First-principles data

We ran DFT (LDA) on ScBiO4 in Cmmm and found that its mh* (harmonic average over directions) is 1.545 m₀, its GH is 76.30 GPa, its isotropic Young's modulus in the Voigt–Reuss–Hill (VRH) scheme is 199.7 GPa, its Poisson's ratio νH in the Hill approximation is 0.309 and its longitudinal sound velocity vl (polycrystalline) is 6.257 km s⁻¹.
When Li2MgPbS4 (lithium magnesium lead sulfide) in I-4 is calculated with mBEEF, the mh* (harmonic average over directions) is 0.902 m₀.
When C4H10N2S4 in P21/c (+3% shear strain between [010] and [001]) is calculated with rVV10 (remark: doubtful), the mh* (harmonic average over directions) is 1.319 m₀.
We ran DFT-PBEsol on Cd3 Se5 Te1 Zn3 in P3m1 (ε_biax = +0.8% in the (0001) plane) (remark: doubtful: two programs disagree under PBEsol) and found that its mh* (harmonic average over directions) is 0.317 m₀.
We ran DFT-r2SCAN on YAgSe2 (yttrium silver selenide) in C2/m (ε_biax = +3% in the (100) plane) and found that its mh* (harmonic average over directions) is 0.722 m₀, its strain energy is 11.98 meV/atom and its average in-plane stress (tensile positive) is 2.395 GPa.
We ran r2SCAN+D3(BJ) on C22H18N4O6S2 in P21/c (+0.5% uniaxial strain along [100]) and found that its mh* (harmonic average over directions) is 4.316 m₀, its strain energy is 0.003 meV/atom and its uniaxial stress (+ tensile, − compressive) is 0.146 GPa.
We ran DFT-r2SCAN on I1 Pb1 Sb1 Se2 in C2/m (at a pressure of 3 GPa) and found that its mh* (harmonic average over directions) is 0.496 m₀.
When Cd3 Pb1 Se1 Te3 in Pmm2 (ε_biax = +0.5% in the (001) plane) is calculated with HLE17 (remark: doubtful), the mh* (harmonic average over directions) is 1.155 m₀.
When BaPdS2 (barium palladium sulfide) in Cmcm (ε_biax = -2% in the (001) plane) is calculated with optB88-vdW (remark: doubtful), the mh* (harmonic average over directions) is 1.240 m₀.
When C4H4O2 in P-1 (at a pressure of 4 GPa) is calculated with optB88-vdW, the mh* (harmonic average over directions) is 2.432 m₀.
We ran PBEsol+D3 on Rb2LiAuH6 (rubidium lithium gold hydride) in I4/mmm (under uniaxial strain of +1% in the [100] direction, other dimensions fixed) (remark: doubtful) and found that its mh* (harmonic average over directions) is 0.830 m₀.
When Sc3Ga2Al3P8 in Cmm2 (+0.8% biaxial strain in the (001) plane) is calculated with TPSS, the mh* (harmonic average over directions) is 1.526 m₀.
When Ag2AlGaS4 (silver aluminum gallium sulfide) in I-42m is calculated with DFT-PBEsol, the mh* (harmonic average over directions) is 0.406 m₀, the GH is 22.00 GPa, the isotropic Young's modulus in the Voigt–Reuss–Hill (VRH) scheme is 60.04 GPa, the C11 is 86.66 GPa and the C12 is 64.87 GPa.
We ran DFT (LDA) on SrW2Se6 (strontium tungsten selenide) in C2/m and found that its mh* (harmonic average over directions) is 0.562 m₀.
We ran rev-vdW-DF2 on Cl2 O2 Sn2 Zn1 in C2/m and found that its mh* (harmonic average over directions) is 0.966 m₀.
We ran WC on LaTlS2 (lanthanum thallium sulfide) in R-3m and found that its mh* (harmonic average over directions) is 0.423 m₀.
We ran SCC-DFTB+LJ (tight binding) on C30H18 in P21/c (remark: doubtful) and found that its mh* (harmonic average over directions) is 7.939 m₀.
We ran DFT (LDA) on Tl2SnCl6 (thallium tin chloride) in Fm-3m (ε_biax = +1.5% in the (001) plane) (remark: doubtful) and found that its mh* (harmonic average over directions) is 0.751 m₀.
When C6H4Te4 in P21/c is calculated with DFT (LDA), the mh* (harmonic average over directions) is 0.760 m₀.
When As3 Cd1 Cs1 O6 in R3 is calculated with DFT (LDA) (remark: doubtful), the mh* (harmonic average over directions) is 1.067 m₀.
We ran revTPSS on Ca2ZrTiO6 (calcium zirconium titanium oxide) in P4/mmm and found that its mh* (harmonic average over directions) is 1.441 m₀.
We ran DFT-HSE06 on Cd1 Se3 Te2 Zn4 in Cm (remark: doubtful) and found that its mh* (harmonic average over directions) is 0.487 m₀.
We ran r2SCAN+D3(BJ) on C4H6I2N2Zn in Cmcm (at 4 GPa) (remark: doubtful) and found that its mh* (harmonic average over directions) is 0.745 m₀.
When Be6CdHgTe8 in F-43m is calculated with DFT (LDA), the mh* (harmonic average over directions) is 0.281 m₀.
When SnZrO3 (tin zirconium oxide) in Amm2 (ε_biax = +0.5% in the (010) plane) is calculated with DFT-PBEsol, the mh* (harmonic average over directions) is 0.550 m₀, the strain energy is 0.280 meV/atom and the average in-plane stress (tensile positive) is 0.879 GPa.
We ran DFT-PBEsol on Cd1 Ga4 P4 S1 in R3m and found that its mh* (harmonic average over directions) is 0.231 m₀.
When O2 Pb2 Se2 Zr1 in I4/mmm (+1% uniaxial deformation along [110]) is calculated with r2SCAN+SOC, the mh* (harmonic average over directions) is 0.255 m₀, the strain energy is 1.303 meV/atom and the uniaxial stress (+ tensile, − compressive) is 2.020 GPa.
We ran DFT-r2SCAN on Ga2Al4P5As in P3m1 and found that its mh* (harmonic average over directions) is 0.370 m₀ and its 50th-percentile optical transition energy is 5.046 eV.
We ran DFT-PBEsol on B3 BeSe (ε_biax = -2% in the (111) plane) and found that its mh* (harmonic average over directions) is 0.348 m₀, its strain energy is 8.536 meV/atom and its average in-plane stress (tensile positive) is -4.090 GPa.
When trirutile-type MgTa2O6 (+1.5% uniaxial deformation along [110]) is calculated with DFT-PBEsol, the mh* (harmonic average over directions) is 2.096 m₀, the strain energy is 2.766 meV/atom and the uniaxial stress (+ tensile, − compressive) is 5.132 GPa.
When Ga2Te3 (gallium telluride) in I41md is calculated with DFT-PBEsol, the mh* (harmonic average over directions) is 0.286 m₀. Experiment gives Ga2Te3 (α, cubic, F-43m) a hole mass of 0.23 m_e.
We ran DFT-r2SCAN on Na2ThAs2 in P-3m1 (remark: doubtful) and found that its mh* (harmonic average over directions) is 1.000 m₀.